DFT results

Task: estimate the hybrid DFT (HSE06) result for Ba₄PdRh₇Cd₄ (Cm) (remark: doubtful: it includes the strain energy of another functional's geometry).
Answer: enthalpy of mixing ΔH_mix from the Pmmn end members BaPd₂Cd and BaRh₂Cd 2.812 meV per atom

Q: What does r²SCAN+D3(BJ) give for Ba₄Pd₅Rh₃Cd₄ (Cm) (remark: doubtful: it includes the strain energy of another functional's geometry)?
A: The enthalpy of mixing ΔH_mix from the Pmmn end members BaPd₂Cd and BaRh₂Cd is 28.52 meV per atom.